First-principles data

Compound; Space group; System; Theory; Remark; Result
rhombohedral SrBi₂Al₂O₇; No. 155; neutral oxygen monovacancy (2-fold site), 48-atom simulation cell; PBEsol; doubtful; theoretical largest energy gap near the Fermi level 1.650 eV
rhombohedral LiScC₂O₆; No. 148; substitutional boron impurity at the carbon site, sublattice concentration 1/8; HISS; -; "theoretical largest energy gap near the Fermi level 5.080 eV; theoretical occupied-unoccupied gap 1.926 eV; M_tot per cell 1 μB; max. atomic spin moment ms 0.251 μB"